DFT results

| crystal | space group | system | theory | result |
|---|---|---|---|---|
| RhNiZn2 | I4/mmm, No. 139 | - | DFT (r2SCAN) | electronic DOS in a window of about ±0.4 eV centered on the Fermi energy 0.386 states/eV per atom |
| InGa3AlSb5 | Imm2, No. 44 | - | DFT (r2SCAN) | cell parameter a 4.403 angstrom; lattice constant b 4.404 angstrom; lattice constant c 31.14 angstrom; density 5.279 g cm⁻³; average nearest-neighbor distance ⟨dNN⟩ 2.683 angstrom |
| Mg3ZnO4 | Pm-3m, No. 221 | - | PET-OMat-S (machine-learned potential) | volume 9.8 A^3/atom |
| CdSnZn2Te4 | C2/m, No. 12 | - | PET-OMat-S (machine-learned potential) | volume 27.1 A^3/atom |
| Au2Si | Fm-3m, No. 225 | - | DFT-PBEsol | volume 17.5 A^3/atom |
| Lu2NS | R3m, No. 160 | keeping the Sc2NS lattice | AM05 | electronic DOS in a window of about ±0.2 eV centered on the Fermi energy 0.346 states/eV per atom; average band velocity magnitude at EF 4.663 10⁵ m/s |
| Ca4CuZn | P4/mmm | - | PET-OMat-S (machine-learned potential) | min. optical phonon freq. at Γ (imag. as negative) 51.48 cm-1 |
| Ga5Al2P3Sb4 | R3m, No. 160 | at 6 GPa | hybrid DFT (HSE06) | calculated E_gap 0.28 eV |